[PET-OMat-S (machine-learned potential)] Ni2Ag2Cu3Al3 (space group #8), at 3 GPa: volume = 13.8 Å³/atom
[DFT (PBEsol)] LaMn2GeSi (space group #107): volume = 16.9 Å³/atom
[DFT (LDA)] Sn3Si2GeN8 (space group #8), at 10 GPa: volume = 10.2 Å³/atom
[DFT (r2SCAN)] BeP2 (space group #14), at 5 GPa: volume = 15.4 Å³/atom
[DFT (r2SCAN)] W2MoAl7Co (space group #8): volume = 14.4 Å³/atom
[DFT (PBEsol)] Ni6ZnIn (space group P-6m2), spins ferromagnetic: volume = 11.8 Å³/atom
[DFT (PBEsol)] Fe3Ir (space group #194), -1.5% biaxial strain in the (0001) plane: volume = 10.7 Å³/atom
[PET-OMat-S (machine-learned potential)] LiCo2IO6 (space group #146): volume = 10.2 Å³/atom
[hybrid DFT (HSE06)] RbAlP (space group #12), -1.6% uniaxial strain along [010]: volume = 25.7 Å³/atom
[EAM (force field)] TiCo6Al6 (space group Immm), -2% biaxial strain in the (001) plane (remark: doubtful: it relaxed to a cell whose proportions differ from the given one's by over 8%): volume = 14.3 Å³/atom
[DFT (PBEsol)] Rh3B2 (space group #74): volume = 11.2 Å³/atom
[DFT (PBEsol)] SrCuMnGe2 (space group #22), F222 order (remark: not the ground state): volume = 18.4 Å³/atom
[DFT (PBEsol)] LaNi2S4 (space group I41/a), spins ferromagnetic: volume = 18.5 Å³/atom
[hybrid DFT (HSE06)] Ag6SeO6 (space group R-3), -2% biaxial strain in the (11-20) plane: volume = 13.9 Å³/atom
[MACE-MPA-0 (machine-learned potential)] Ca2AgSbS4 (space group #10): volume = 22.8 Å³/atom
[DFT (PBEsol)] LuAuAg (space group #107): volume = 19.3 Å³/atom